DFT results

Ga<sub>2</sub>In<sub>2</sub>SSe<sub>3</sub> [Fmm2] was studied in HSE06 (remark: doubtful: it includes the strain energy of another functional's geometry), where its formation energy referenced to the I4/mcm phases of InGaSe<sub>2</sub> and InGaS<sub>2</sub> equals 1.410 meV/atom.